HSE06 on r2SCAN geometries gives an extra Al atom in amorphous Al2O3 (Fermi level at mid-gap) (remark: not checked against measurements; a learned potential made the glass) a most stable charge state of 3 e.
HSE06 on r2SCAN geometries predicts that Mg substituting for Ga at an a-type threading edge dislocation (TED) in GaN (No. 186) (Burgers vector 1/3⟨11-20⟩, line along [0001], glide plane (1-100), core structure: 5/7 ring, one defect per 10.4 Å of line) (remark: not checked against measurements) has a thermodynamically stable defect charge state at the core, EF at 51% of the band gap above the VBM of 0.00 e, an equilibrium charge state q in the bulk for EF = E_VBM + 51% of Eg of -1 e, a Fermi level above the bulk VBM at which the defect at the core changes between charge states 0 and -1 of 1.82 eV and a (0/-1) transition level above the bulk valence band maximum for the defect in bulk material of 0.11 eV.